Calculated properties

- Mn2NiSn (F-43m), (110) surface: r²SCAN specific surface energy 1.10 J/m^2
- YCoCH (P4$_2$/mmc): r²SCAN mean atomic volume 11.4 A^3/atom
- NaSnN (P63mc): r²SCAN modulus of rigidity (G) 36 GPa, elastic modulus 91 GPa
- Cu$_2$O$_4$NF (Fdd2), (0 1 0) slab: r2SCAN+rVV10 specific surface energy 0.33 J/m^2
- Ni4VO4(BO3) (P2/m): HSE06 computed energy band gap 1.44 eV
- Sc$_4$Si (P$\bar{4}$2$_1$c): r²SCAN mass density 3.04 g/cm^3, decomposition energy ΔE$_d$ (compound minus competing phases) 164 meV/atom, energy of cohesion 4.42 eV atom⁻¹, DOS at the Fermi level 0.38 per eV per atom
- MnLi$_{12}$O$_7$ (R$\bar{3}$m): r2SCAN+U formation energy per atom -2.02 eV atom⁻¹
- Co$_{11}$Cr$_4$H$_{15}$ (I4/m): r²SCAN formation energy per atom 0.09 eV atom⁻¹